r²SCAN+rVV10 run on C10H15NO (space group P2_1) finished: pressure coefficient of the band gap dE_g/dP = 81.7 meV/GPa, calculated ∂E_g/∂(ln V) = -0.93 eV, calculated volume deformation potential of the minimum direct band gap = -0.60 eV, bulk modulus (K) = 11.3 GPa
r²SCAN+rVV10 shifted to the HSE06 gap run on C6H10F6N2Si (space group P2/c) finished: index of refraction along a at a wavelength of 589 nm = 1.45, RI (λ = 589 nm, ⊥ ab plane) = 1.68, index of refraction for b-polarized light (589 nm) = 1.68